| Compound | Space group | Functional | V/N [A^3/atom] |
|---|---|---|---|
| RhNiCuAl3 | P4mm, no. 99 | r2SCAN+rVV10 | 12.5 |